DFT results

Q: What does r²SCAN give for Zr₄C₂SbAs (P6̄m2, hexagonal)?
A: The lattice parameter along the a axis is 3.464 Å and the cell length c is 13.28 Å.

Task: estimate the r²SCAN result for Cu₆Au₅Pt (Immm, orthorhombic).
Answer: lattice parameter along the a axis 3.974 Å, cell length b 7.236 Å, cell length c 11.94 Å, crystal density 15.10 g/cc, average distance from each atom to its closest neighbor 2.669 Å and closest atom–atom distance 2.657 Å

Task: estimate the SCAN+rVV10 result for a free-standing 2D crystal of Nb₂CuSe₆ (C2/m, monoclinic) (2 layers).
Answer: workfunction 5.21 eV

Q: What does HSE12s give for the (110) surface of Rh2ZnGe (Fm-3m) (10.6 Å film)?
A: The calculated band gap E_g is 0.00 eV.

Q: What does HSE give for S substituting for Cl (site 2 of 2) in RbCl (R3m) (12.5% S) (remark: doubtful: differences from other cells or methods may come from unequal k-meshes, smearings or other settings)?
A: The highest spin magnetic moment among all atomic sites is 0.511 Bohr magnetons.

Q: What does SCAN give for a silicon-for-aluminum substitution (site 1 of 4) in Al₇Cu₂Ag₅ (P6̄m2, hexagonal) (14.3% Si) (remark: doubtful: the cells may differ in a second way, such as a distortion that only some of them made, so their differences needn't come from the stated change)?
A: The density of states within about 0.4 eV of the Fermi energy is 0.240 states/eV per atom.

Q: What does LDA give for Mn substituting for Cu in stannite Cu2CdSnSe4 (I-42m) (6.25% Mn) (remark: doubtful: the moment doesn't fit the electron count, so bands are partly filled on this k-mesh)?
A: The calculated energy of the lowest unoccupied state relative to the highest occupied state is 0.000 eV.

Task: estimate the rVV10 result for a free-standing 2D crystal of Pb₅S₂I₆ (C2/m, monoclinic) (2 layers).
Answer: E_vac − E_VBM 5.98 eV

Q: What does TM give for PdPt₂B(100) surface (Cmcm, orthorhombic) (8.4 Å film)?
A: The workfunction is 5.14 eV.

Q: What does GGA-PBEsol give for a palladium-for-rhodium substitution (site 3 of 3) in Rh₅Mo₄W (P4/mmm, tetragonal) (10% Pd)?
A: The density of states within about 0.4 eV of the Fermi energy is 0.652 states/eV per atom.

Q: What does r²SCAN+rVV10 give for In₂Au₂Ni₃(0001) surface (R3̄m, rhombohedral) (6.7 Å film) (remark: doubtful)?
A: The density of states within about 0.2 eV of the Fermi energy is 0.540 states/eV per atom.

Q: What does HSE give for Co₅Mo₃ (Cmmm, orthorhombic)?
A: The V/N is 11.8 A^3/atom.